## C in Fd3̄m, cubic, B_C–B_C center, charge 0, D3d symmetry
DFT-r2SCAN results
mean distance from B to 3 C neighbours (for the other of the defect's two B): 1.532 Å
mean distance from B to 3 C neighbours (for one of the defect's two B): 1.532 Å
net spin moment: 0 μB